Calculated properties

Formula & Space group & Case & Theory & ¹¹B quadrupolar coupling constant C$_Q$ [MHz] & EFG asymmetry parameter η & Site spin magnetisation (Voronoi-cell integration) [electrons] & Local s-channel spin population (PAW-sphere projection) [electrons] & Spin-up minus spin-down p occupation in the atom's PAW sphere [electrons] \\
\hline
h-BN & P63/mmc & Be on B's site next to a vacancy of B, at the measured lattice, charge -1, spin 1/2, about C1 symmetry, nucleus: B with 3 N at 1.39 to 1.44 Å, 1.41 Å from the atom with the most spin & hybrid DFT (HSE06) & 3.68 & 0.41 & 0.004 & -0.002 & -0.007 \\